When a Zn atom (neighbours O at 1.92, 1.95 and 2.03 Å; H at 1.75 Å; nearest metal Zn at 2.96 Å; 1.75 Å from the defect) at an O vacancy holding one H (charge +1; as H on metal; the missing O was bonded to 4 Zn; nearest metals Zn at 1.9 Å, Zn at 2.0 Å, Zn at 2.1 Å, Zn at 2.7 Å and Zn at 3.4 Å) in amorphous In-Zn-O with In:Zn = 1:3 is calculated with LAK ΔSCF on r2SCAN geometries (remark: not checked against measurements; a learned potential made the glass; without the cell's charged background, about 0.2 eV higher per unit of positive charge), the core-level Zn 2p binding-energy shift (relative to its element's mean in the defect-free film) is 0.49 eV.

When the reaction Al(N(CH3)2)Cl2* → Al(N(CH3)2)Cl* + Cl* on Al-terminated NiAl(100) is calculated with rev-vdW-DF2 (remark: this method puts whole depositions too far uphill), the reaction energy (each species adsorbed separately) is -0.15 eV.

When a V_N carrying 2 extra H atoms near the Al$_{2}$O$_{3}$/GaN(0001) heterointerface (Ga-face GaN(0001)/Al$_{2}$O$_{3}$, interface no. 1, 4.1 Å on the GaN side) is calculated with TASK (remark: one site in one model; the same calculation in HSE06 missed its lab check), the transition level above valence band of GaN (+3/+1) is 0.34 eV and the transition level above valence band of GaN (+1/-1) is 2.78 eV.

When the reaction of GeCl$_{2}$F$_{2}$ with HF to form GeClF$_{3}$ and HCl in the gas phase is calculated with r2SCAN-D4//ωB97X-D3(BJ) (remark: the same calculation in ωB97M-V missed its lab check on activation energies), the activation enthalpy at 298 K (from separated reactants, singlet path) is 72.6 kJ/mol.